{"formula": "CHCHC on I-precovered Rh(111) (4.0 I/nm²)", "case": "simulation cell of 1.01 nm² in the surface plane", "xc": "rev-vdW-DF2", "shortest bond from adsorbate C to surface Rh [Å]": 1.93, "longest C-C bond length within the adsorbate [Å]": 1.43, "C-H bond length within the adsorbate [Å]": 1.10}